## La4PAsSb2 (space group P2/m), -1% uniaxial strain along [001]
HSE06 results
computed energy gap: 0.00 eV

## fergusonite YNbO4
LDA results
remark: doubtful: it includes the strain energy of another functional's geometry
formation enthalpy: -3.50 eV/atom